DFT results

Sc3In2AlN6 (P2/m) was studied in PBEsol, where its orientationally averaged effective hole mass (harmonic average) equals 0.281 m_e, its shear modulus (VRH average) equals 134.6 GPa, its Hill Young's modulus EH equals 330.9 GPa, its ν_VRH equals 0.229 and its polycrystalline longitudinal sound velocity equals 8.077 km/s.

Within PBEsol+D3, K2AgSbO4 (I-4) (remark: doubtful) is found to have an orientationally averaged effective hole mass (harmonic average) of 9.310 m_e.

Rb2CaCl4 (I4/mmm) was studied in LDA+U, where its orientationally averaged effective hole mass (harmonic average) equals 2.475 m_e.

Within r2SCAN, YSc2AlN4 (Pmmm) is found to have an orientationally averaged effective hole mass (harmonic average) of 0.396 m_e.

PbMg3Se2Te2 (Amm2) was studied in PBEsol, where its orientationally averaged effective hole mass (harmonic average) equals 0.708 m_e, its shear modulus (VRH average) equals 12.19 GPa, its Hill Young's modulus EH equals 32.98 GPa, its ν_VRH equals 0.353 and its polycrystalline longitudinal sound velocity equals 3.376 km/s.

PbLaAuSeTe2 (Cmcm) was studied in TASK, where its orientationally averaged effective hole mass (harmonic average) equals 0.545 m_e.

Within PBEsol, Na2Pb2S3 (C2/m) is found to have an orientationally averaged effective hole mass (harmonic average) of 0.403 m_e, a shear modulus (VRH average) of 13.89 GPa, a Hill Young's modulus EH of 35.12 GPa, a ν_VRH of 0.265 and a polycrystalline longitudinal sound velocity of 3.047 km/s.

CsRbHgTe (F-43m) was studied in WC, where its orientationally averaged effective hole mass (harmonic average) equals 0.846 m_e, its shear modulus (VRH average) equals 7.43 GPa, its Hill Young's modulus EH equals 19.02 GPa, its elastic constant C11 equals 20.01 GPa and its elastic constant C12 equals 11.59 GPa.

Within PBEsol, ordered Mg0.5Cd0.25Zn0.25Se (R3m) is found to have an orientationally averaged effective hole mass (harmonic average) of 0.366 m_e, a shear modulus (VRH average) of 16.83 GPa, a Hill Young's modulus EH of 45.55 GPa, an elastic constant C11 of 78.74 GPa and an elastic constant C12 of 39.47 GPa.

Within PBEsol, ordered Cs0.5K1.5AuBi (Pm) (remark: doubtful) is found to have an orientationally averaged effective hole mass (harmonic average) of 1.672 m_e.

ordered Mg0.2Cd0.8Se0.4Te0.6 (I-4m2) was studied in MS-B86bl, where its orientationally averaged effective hole mass (harmonic average) equals 0.255 m_e.

MgGa2Se4 (I-4) was studied in r2SCAN+D3(BJ), where its orientationally averaged effective hole mass (harmonic average) equals 0.973 m_e.

AgInS2O8 (C2/m) was studied in r2SCAN (remark: doubtful), where its orientationally averaged effective hole mass (harmonic average) equals 4.704 m_e.

CsRbCa2As2 (P4mm) was studied in r2SCAN, where its orientationally averaged effective hole mass (harmonic average) equals 0.984 m_e.

CsLiZnO2 (I-4m2) was studied in HSE06 (remark: doubtful), where its orientationally averaged effective hole mass (harmonic average) equals 2.585 m_e.

SnSi2Ge2 (Cm) was studied in r2SCAN, where its orientationally averaged effective hole mass (harmonic average) equals 0.120 m_e, its highest Γ-point phonon frequency of the simulation cell equals 401.0 cm-1 and its ΔE_mix vs. C2/m SnSi4 and C2/m SnGe4 equals 10.42 meV/atom.

Within SCAN+rVV10, Mg2In2O5 (R3m) (remark: doubtful) is found to have an orientationally averaged effective hole mass (harmonic average) of 2.464 m_e.

Within PBEsol, SrZn4S5 (C2/m) (remark: doubtful) is found to have an orientationally averaged effective hole mass (harmonic average) of 0.612 m_e.

Within MS0, MgBe3O4 (Cm) (remark: doubtful) is found to have an orientationally averaged effective hole mass (harmonic average) of 1.671 m_e.

Within r2SCAN, K3NaTe4O10 (Pm) (remark: doubtful) is found to have an orientationally averaged effective hole mass (harmonic average) of 2.687 m_e.

Within mBJ, RbN3 (R-3m) (remark: doubtful) is found to have an orientationally averaged effective hole mass (harmonic average) of 3.876 m_e.

Within r2SCAN, NaBC (P-6m2) is found to have an orientationally averaged effective hole mass (harmonic average) of 0.365 m_e.

MgGeZn2S4 (Pmm2) was studied in r2SCAN+rVV10, where its orientationally averaged effective hole mass (harmonic average) equals 0.746 m_e.

BeGaAlSe4 (I-4) was studied in PBEsol, where its orientationally averaged effective hole mass (harmonic average) equals 0.359 m_e, its shear modulus (VRH average) equals 31.22 GPa, its Hill Young's modulus EH equals 77.64 GPa, its elastic constant C11 equals 75.60 GPa and its elastic constant C12 equals 36.25 GPa.

Within TASK, MgAs2 (I4122) is found to have an orientationally averaged effective hole mass (harmonic average) of 0.423 m_e.

Within r2SCAN, AuIrTe2 (R-3m) is found to have an orientationally averaged effective hole mass (harmonic average) of 0.780 m_e.

ZrTi2Pt3Si3 (P3m1) was studied in mBJ, where its orientationally averaged effective hole mass (harmonic average) equals 0.707 m_e.

CaPdF6 (Fm-3m) was studied in r2SCAN (remark: doubtful), where its orientationally averaged effective hole mass (harmonic average) equals 4.595 m_e.

ZrTiSnS6 (Cm) was studied in r2SCAN+rVV10, where its orientationally averaged effective hole mass (harmonic average) equals 0.940 m_e.

Within SCAN, YScV2O8 (I-4m2) is found to have an orientationally averaged effective hole mass (harmonic average) of 4.071 m_e.

Within optB88-vdW, Ca2BiI (R-3m) is found to have an orientationally averaged effective hole mass (harmonic average) of 0.363 m_e, a shear modulus (VRH average) of 16.17 GPa, a Hill Young's modulus EH of 40.39 GPa, an elastic constant C11 of 52.77 GPa and an elastic constant C12 of 17.19 GPa.

Within PBEsol, Ba2As2O7 (Imma) is found to have an orientationally averaged effective hole mass (harmonic average) of 1.365 m_e, a shear modulus (VRH average) of 75.90 GPa, a Hill Young's modulus EH of 192.5 GPa, a highest Γ-point phonon frequency of the simulation cell of 770.4 cm-1, a ν_VRH of 0.268 and a polycrystalline longitudinal sound velocity of 6.215 km/s.